Calculated properties

- Mn-for-Ti substitution at the (101) twin boundary of C54-TiSi2, 2.49 solute atoms per square nanometre, a-axis shortest, c-axis longest: r²SCAN nearest-neighbour Mn–Si spacing (minimum) 2.49 Å, manganese solute charge by Bader partitioning 0.25 e, dilation normal to the GB plane relative to the clean GB -0.12 Å